DFT results

Ge3Si3N8 in Pm was studied in DFT-PBE, where its cell volume per atom equals 11.8 Å³/atom.